Computed values

Q: What does HISS give for a regular As-As bond with added O near the interface of Al2O3 on As-terminated In0.5Ga0.5As(001) (1.2 Å into the In0.5Ga0.5As from interface 1, the upper As-terminated (001) face of In0.5Ga0.5As against Al2O3) (remark: one site in one model; not checked against measurements)?
A: The oxygen binding energy (positive when bound, relative to the free atom) for a charge-conserving reaction at q = +2 is 4.99 eV, the oxygen binding energy (positive when bound, relative to the free atom) for a charge-conserving reaction at q = +1 is 5.13 eV and the binding energy (BE) relative to gas-phase atomic O (EF − E_VBM = 0 in In0.5Ga0.5As, positive means bound) is 5.13 eV.

Task: estimate the HSE06 result for a gallium dangling bond back-bonded to three N atoms with an O atom added, near the interface of Si3N4 on the polar faces of GaN (0.6 Å deep in GaN, interface 1, Ga-face (0001) GaN/Si3N4) (remark: one site in one model; the defect moves or rebonds away from this site; the site was built around H, so may be tight; a lower structure may be missing; the passivant also bonds to other atoms; not checked against measurements).
Answer: oxygen binding energy (positive when bound, relative to the free atom) for a charge-conserving reaction at q = -1 7.06 eV and O binding energy relative to the gas-phase atom (positive when bound, electron chemical potential at the GaN CBM) 7.06 eV